Calculated properties

HSE gives BaAl4O7 (Pnma) a calculated band gap of 6.0 eV. AMSET without the carriers' screening of phonons (r²SCAN's bands fitted to HSE06's, with spin-orbit coupling) gives HgZn₃Se₄ (Pmn2₁, #31) a share of polar phonons in the pure crystal's scattering of holes at 600 K of 96 %, a ratio of the best axis's peak power factor with holes at 600 K by AMSET to the worst axis's at that doping of 1.1, a peak power factor with holes at 600 K by AMSET along the best axis of 6.9 μW/(cm K²), a conductivity with 10¹⁹ holes per cm³ at 600 K by AMSET of 14 S/cm and a mobility with 10¹⁹ holes per cm³ at 600 K by AMSET of 9 cm²/(V s). r²SCAN's bands fitted to HSE06's (with spin-orbit coupling) predicts that SrCuScTe₃ (Cmcm, #63) (temperature: 600, bands: hse06, doping: 19) has a band gap of the bands used, in HSE06 with spin-orbit coupling, negative for an overlap of 0.65 eV. G₀W₀@r²SCAN gives Mg₂SeS (R3̄m, #166) a complexity factor of the holes by G0W0 of 1.8, a hole mass by G0W0, in the lightest direction of 0.46 mₑ, a hole mass by G0W0, in the heaviest direction of 6.65 mₑ, an assured complexity factor of the holes by G0W0 of 1.8 and an assured density-of-states mass of the holes by G0W0 of 0.99 mₑ. r²SCAN predicts that the (010) surface of Mn₃O₅(OH) (Cm, #8) has a surface energy of 1.7 J/m2. r²SCAN predicts that CuSbAs₂ (I4̄2d, #122) has a magnetic moment of 0.0 μB/atom. r²SCAN gives Zr₃GaC₂ (P6₃/mmc, #194) a volume of 16 Å³/atom. HSE06, intrinsic part, bands filled at 300 K predicts that CdI2-type HfTe₂ has a spin Hall conductivity in HSE06 of -10 ħ/e S/cm and a spin Hall conductivity in HSE06 with the spin along its own flow of 55 ħ/e S/cm. r²SCAN+rVV10 gives AgCuHgSnS₄ (I4̄, #82) a density of 5.69 g/cm³, an energy above competing phases of 15 meV/atom and a cohesive energy of 3.32 eV/atom. HSE predicts that Bi₃GaO₆ (Cmc2₁, #36) has a volume of 16 Å³/atom. r²SCAN gives ScNi₅ (P6/mmm, #191) a calculated band gap of 0.0 eV. r²SCAN gives Ho₃Cu₃Sb₄ (I4̄3d, #220) a density of 9.05 g/cm³ and an energy above competing phases of -5 meV/atom. Experimentally, Ni2Si (Pnma) has a plasma energy of 2.4 eV (optical). r²SCAN, from the optical spectrum predicts that θ-Ni₂Si (P6₃/mmc, #194) has a plasma energy of the free electrons of 5.66 eV. r²SCAN, Reuss's bound at 300 K gives CaRuRhSi2 (I-4m2) a Reuss bulk modulus at 300 K by r2SCAN of 118.4 GPa. optB86b-vdW predicts that Ag₄SnSe₅ (P1, #1) (non-spin-polarized) has a formation energy of -0.1 eV/atom. r²SCAN+rVV10, from the optical spectrum gives Ho₂ZnSb₄ (P4̄m2, #115) a plasma energy of the free electrons of 4.73 eV.